Computed values

Formula, Symmetry, Method, Cell volume per atom [Å³ per atom]
Bi4Y3InO12, "P1, triclinic", DFT (PBEsol), 15
MnS2O6F2, "P-3, trigonal", r2SCAN+rVV10, 14
Bi4Sb2Se9, P-1, r2SCAN+D3(BJ), 28
ZnCdSn2S2Cl4, C2/m, r2SCAN+rVV10, 23